| formula | symmetry | system | functional | result |
|---|---|---|---|---|
| Bi3Ca7O2 | I4/mmm, No. 139 | +1.6% biaxial strain in the (001) plane | PET-OMat-S (machine-learned potential) | volume 26.1 Å³/atom |
| Pt2Sn2VSe10 | P-3m1, No. 164 | - | r2SCAN+D3(BJ) | density of states within about 0.4 eV of the Fermi level 0.273 states/eV per atom; spin polarisation near the Fermi level 58.29 %; largest spin moment on one atom 1.712 μB |
| VGe2 (vanadium digermanide) | P6_222, No. 180 | +3.6% biaxial strain in the (11-20) plane | optB88-vdW | density of states within about 0.2 eV of the Fermi level 0.700 states/eV per atom |
| ordered YTa0.5Nb0.5Sn | P-4m2, No. 115 | +3% shear strain between [110] and [001] | r²SCAN | density of states within about 0.2 eV of the Fermi level 0.971 states/eV per atom; energy relative to the unstrained cell 3.396 meV/atom; shear stress 1.526 GPa |